Calculations on Ag2Ba3CaIr2N2 in Fmmm with rev-vdW-DF2 (remark: doubtful: it includes the strain energy of another functional's geometry) yield an energy of mixing ΔE_mix (reference states: Ba2IrAgN and Ca2IrAgN, both in space group P4/mmm) of 42.36 meV atom⁻¹.